NiRhPd2 [Cm] was studied in DFT (r2SCAN), where its E_form equals 0.06 eV per atom.

LaTaO4 [I41/a] was studied in DFT (r2SCAN), where its E_form equals -3.51 eV per atom.

V3Rh5 [Amm2] was studied in DFT (r2SCAN), where its E_form equals -0.41 eV per atom.

MnCo5Zn6 [Immm] was studied in DFT (r2SCAN), where its E_form equals -0.04 eV per atom.